CrRh3 (Pm-3m) (-1% biaxial strain in the (001) plane) was studied in GGA-PBEsol, where its net moment equals 0.3 μB/atom.
Within mTASK, Na₂AlNiO₄ (P2/m) (remark: not the ground state) is found to have a net moment of 0.0 μB/atom.
Within MS-B86bl, μ-Nb₆Fe₇ is found to have a net moment of 0.8 μB/atom.
Ba₂MnNbO₆ (Fm3̄m) (spins alternating (111) planes) was studied in AM05+SOC, where its net moment equals 0.0 μB/atom.